Calculated properties

Calculations on La2MgNi2 (space group P4/mbm) (at the r2SCAN equilibrium geometry) with r2SCAN meta-GGA yield a ballistic conductance per area (across the (001) plane) of 0.474 ×10¹⁵ S/m², a ballistic conductance per area (across the (100) plane) of 0.391 ×10¹⁵ S/m², a ballistic conductance per area (across the (110) plane) of 0.390 ×10¹⁵ S/m², a ballistic conductance per area (across the (101) plane) of 0.475 ×10¹⁵ S/m² and a ballistic conductance per area (across the (111) plane) of 0.467 ×10¹⁵ S/m².
Calculations on Ca2Cu (space group Pnma) (after r2SCAN structural relaxation, unit cell with b < a < c) with DFT (PBEsol) (remark: without dispersion, so weakly bound layers or chains may lie too far apart) yield a ballistic conductance per area (across the (001) plane) of 0.346 ×10¹⁵ S/m², a ballistic conductance per area (across the (100) plane) of 0.327 ×10¹⁵ S/m², a ballistic conductance per area (across the (010) plane) of 0.349 ×10¹⁵ S/m², a ballistic conductance per area (across the (110) plane) of 0.356 ×10¹⁵ S/m², a ballistic conductance per area (across the (101) plane) of 0.320 ×10¹⁵ S/m² and a ballistic conductance per area (across the (011) plane) of 0.367 ×10¹⁵ S/m².
With r²SCAN+SOC, we obtain for scandium digermanide (ScGe2) (space group Cmcm) (remark: not checked against measurements) a ballistic conductance per area (across the (111) plane) of 0.622 ×10¹⁵ S/m² and a ballistic conductance per area (mean over all planes) of 0.581 ×10¹⁵ S/m².
With HSE06 hybrid DFT, we obtain for Na2Au (space group I4/mcm) (at the r2SCAN equilibrium geometry) a ballistic conductance per area (across the (001) plane) of 0.669 ×10¹⁵ S/m², a ballistic conductance per area (across the (100) plane) of 0.372 ×10¹⁵ S/m², a ballistic conductance per area (across the (110) plane) of 0.330 ×10¹⁵ S/m², a ballistic conductance per area (across the (101) plane) of 0.586 ×10¹⁵ S/m² and a ballistic conductance per area (across the (111) plane) of 0.542 ×10¹⁵ S/m².
With r2SCAN meta-GGA, we obtain for LiPtGa2 (space group Fm-3m) (remark: not checked against measurements) a ballistic conductance per area (across the (001) plane) of 0.683 ×10¹⁵ S/m², a ballistic conductance per area (across the (110) plane) of 0.669 ×10¹⁵ S/m², a ballistic conductance per area (across the (111) plane) of 0.697 ×10¹⁵ S/m² and a ballistic conductance per area (mean over all planes) of 0.683 ×10¹⁵ S/m².
Calculations on Rh3Tl2S2 (space group R-3m) (at the r2SCAN equilibrium geometry) with LAK yield a ballistic conductance per area (across the (0001) plane) of 0.373 ×10¹⁵ S/m², a ballistic conductance per area (across the (10-10) plane) of 0.379 ×10¹⁵ S/m², a ballistic conductance per area (across the (11-20) plane) of 0.375 ×10¹⁵ S/m² and a ballistic conductance per area (across the (10-11) plane) of 0.381 ×10¹⁵ S/m².
Calculations on Ru2Al3 (space group I4/mmm) (at the r2SCAN equilibrium geometry) with r²SCAN+SOC yield a ballistic conductance per area (across the (001) plane) of 0.271 ×10¹⁵ S/m², a ballistic conductance per area (across the (100) plane) of 0.486 ×10¹⁵ S/m², a ballistic conductance per area (across the (110) plane) of 0.507 ×10¹⁵ S/m², a ballistic conductance per area (across the (101) plane) of 0.479 ×10¹⁵ S/m² and a ballistic conductance per area (across the (111) plane) of 0.504 ×10¹⁵ S/m².
With r²SCAN+SOC, we obtain for AuCu3-type LuPt3 (at the r2SCAN equilibrium geometry) a ballistic conductance per area (across the (001) plane) of 0.645 ×10¹⁵ S/m², a ballistic conductance per area (across the (110) plane) of 0.667 ×10¹⁵ S/m² and a ballistic conductance per area (across the (111) plane) of 0.690 ×10¹⁵ S/m².